First-principles data

compound, system, theory, remark, thermodynamic threshold (T = 0 K) [eV]
gas-phase dissociative electron attachment e⁻ + MoMe(CO)3 → Mo(CO)3 + CH3⁻, -, ωB97M-V//ωB97X-D3(BJ), not checked against measurements, 1.71
the gas-phase dissociative electron attachment e⁻ + SiBr3 → SiBr2 + Br⁻, -, B2GP-PLYP-D3(BJ)//ωB97X-D3(BJ), not checked against measurements, -1.03
the gas-phase dissociative electron attachment e⁻ + NbO2Br → NbO2 + Br⁻, -, r2SCAN-D4//ωB97X-D3(BJ), not checked against measurements, 0.79
gas-phase dissociative ionization e⁻ + CuCl(py) → Cu(py) + Cl⁺ + 2 e⁻, py: pyridine, PBE0-D3(BJ)//ωB97X-D3(BJ), not checked against measurements, 17.94
dissociative electron attachment to gas-phase TaOI2 yielding TaI2⁻ + O, -, ωB97M-V//ωB97X-D3(BJ), not checked against measurements; a ground state's spin is unsure, 6.05
"dissociative electron ionisation of an isolated IrClBr molecule into IrBr⁺, atomic chlorine and 2 outgoing electrons", -, PBE0-D3(BJ)//ωB97X-D3(BJ), not checked against measurements, 12.78
the gas-phase dissociative electron attachment e⁻ + GeF2Cl → GeFCl⁻ + F, -, r2SCAN-D4//ωB97X-D3(BJ), not checked against measurements, 2.01
electron-attachment-induced NH3 loss from gas-phase GaH2(NH3) giving GaH2⁻, -, CCSD(T)//ωB97X-D3(BJ), not checked against measurements, -0.49
polar dissociation GeH2F + e⁻ → F⁻ + GeH2⁺ (weakly associated fragments) + e⁻ in the gas phase, -, B2GP-PLYP-D3(BJ)//ωB97X-D3(BJ), not checked against measurements, 9.63
"dissociative electron ionisation of an isolated GeH3Br molecule into GeH2Br⁺, atomic hydrogen and 2 outgoing electrons", -, CCSD(T)//ωB97X-D3(BJ), not checked against measurements, 11.38
electron-impact ion-pair formation from gas-phase In(O2CH)3 yielding In(O2CH)2⁺ and O2CH⁻, -, B2GP-PLYP-D3(BJ)//ωB97X-D3(BJ), not checked against measurements, 8.17
gas-phase dissociative ionization e⁻ + InMe2I → InMe2⁺ + I + 2 e⁻, -, PBE0-D3(BJ)//ωB97X-D3(BJ), not checked against measurements, 9.00
the gas-phase dissociative ionization e⁻ + WO2F → WOF + O⁺ + 2 e⁻, -, r2SCAN-D4//ωB97X-D3(BJ), not checked against measurements, 21.05
dissociative electron attachment to gas-phase YCl3(AsH3) yielding YCl2(AsH3)⁻ + Cl, -, B2GP-PLYP-D3(BJ)//ωB97X-D3(BJ), not checked against measurements; a ground state's spin is unsure, 4.50
gas-phase dissociative electron attachment e⁻ + TaEtCl → TaEt⁻ + Cl, -, CCSD(T)//ωB97X-D3(BJ), not checked against measurements; a ground state's spin is unsure; spin-contaminated, 4.53
gas-phase ion-pair formation e⁻ + Rh(C5Me5)(cod) → Rh(C5Me5)⁻ + cod⁺ + e⁻, "cod: 1,5-cyclooctadiene", B2GP-PLYP-D3(BJ)//ωB97X-D3(BJ), not checked against measurements; the double hybrid and the other functionals disagree, 12.40
the gas-phase dissociative electron attachment e⁻ + RuS3 → RuS2 + S⁻, -, CCSD(T)//ωB97X-D3(BJ), not checked against measurements; some of this molecule's thresholds have a large triples correction; a ground state's spin is unsure, 2.06
gas-phase ion-pair formation e⁻ + HfMeCl3 → HfCl3⁺ + CH3⁻ + e⁻, -, r2SCAN-D4//ωB97X-D3(BJ), not checked against measurements, 11.10
gas-phase dissociative ionization e⁻ + SbCl2(NMe2) → SbCl(NMe2) + Cl⁺ + 2 e⁻, -, B2GP-PLYP-D3(BJ)//ωB97X-D3(BJ), not checked against measurements, 16.36
dissociative electron attachment to gas-phase CClBr2I yielding CClBr2⁻ + I, -, ωB97M-V//ωB97X-D3(BJ), not checked against measurements, -0.61
gas-phase dissociative electron attachment e⁻ + CH3CF2 → CH2=CF2 + H⁻, "parent molecule: 1,1-difluoroethyl radical", ωB97M-V//ωB97X-D3(BJ), not checked against measurements, 0.89
gas-phase ion-pair formation e⁻ + GeMe3(SiH3) → GeMe2(SiH3)⁺ + CH3⁻ + e⁻, -, PBE0-D3(BJ)//ωB97X-D3(BJ), not checked against measurements, 9.78
"dissociative electron ionisation of an isolated WF5 molecule into WF4⁺, atomic fluorine and 2 outgoing electrons", -, r2SCAN-D4//ωB97X-D3(BJ), not checked against measurements, 13.57
the gas-phase ion-pair formation e⁻ + Si(NMe2)2(OEt) → Si(NMe2)(OEt)⁺ + NMe2⁻ + e⁻, -, r2SCAN-D4//ωB97X-D3(BJ), not checked against measurements, 9.18
gas-phase ion-pair formation e⁻ + 1-C6H12 → CH2CHCH2CH2⁺ (rearranged) + C2H5⁻ + e⁻, parent molecule: 1-hexene, CCSD(T)//ωB97X-D3(BJ), not checked against measurements, 10.70
the gas-phase dissociative electron attachment e⁻ + Et2S2 → CH3CHSSCH2CH3⁻ + H, parent molecule: diethyl disulfide, r2SCAN-D4//ωB97X-D3(BJ), not checked against measurements, 2.21
the gas-phase dissociative electron attachment e⁻ + SiCl2(NEt2) → SiCl(NEt2) + Cl⁻, -, ωB97M-V//ωB97X-D3(BJ), not checked against measurements, -0.99
gas-phase dissociative ionization e⁻ + InCpMe2 → InCpMe⁺ + CH3 + 2 e⁻, -, B2GP-PLYP-D3(BJ)//ωB97X-D3(BJ), not checked against measurements, 8.28
"dissociative electron ionisation of an isolated FeCl2(CO)2 molecule into FeCl(CO)2⁺, atomic chlorine and 2 outgoing electrons", -, ωB97M-V//ωB97X-D3(BJ), not checked against measurements, 11.17
gas-phase dissociative ionization e⁻ + W(O)Me2 → W(O)Me⁺ + CH3 + 2 e⁻, -, B2GP-PLYP-D3(BJ)//ωB97X-D3(BJ), not checked against measurements; a ground state's spin is unsure, 10.65
gas-phase dissociative electron attachment e⁻ + GeCl2(SMe2) → GeCl(SMe2) + Cl⁻, -, B2GP-PLYP-D3(BJ)//ωB97X-D3(BJ), not checked against measurements, 0.49
"dissociative electron ionisation of an isolated AsOI2 molecule into AsOI⁺, atomic iodine and 2 outgoing electrons", -, PBE0-D3(BJ)//ωB97X-D3(BJ), not checked against measurements, 10.21